Calculated properties

Li2TiO3 [Cmc21] / DD-r²SCANH / calculated band gap: 7.43 eV
La3Sc (100) [Pm-3m] / PBE / surface energy: 0.82 J/m²
TlTcO4Cl2 [Fmm2] / r²SCAN+rVV10 / magnetic moment: 0.00 μB per atom
InP: InP with 2 N added, and 2 In and 1 P removed, structure d153d9 / PBEsol / energy from the start: -0.17 eV